Calculated properties

Crystal	Space group	Case	Theory	Surface energy per unit area [J/m²]
LaYO2	R-3m	(10-10) surface, 11.0 Å film	r2SCAN+D3(BJ)-ATM	0.9
U<sub>2</sub>Pd<sub>2</sub>Sn	P4/mbm	(100) slab, 7.4 Å slab	PBEsol	1.6